{"formula": "GaIn2P3", "sg": "I-4m2, #119", "xc": "PBE", "calculated smallest valence-to-conduction band gap at the same k-point [eV]": 0.622}
{"formula": "Na2InMnF8", "sg": "Cmcm, #63", "xc": "r²SCAN", "net spin moment [μ_B/atom]": 0.3}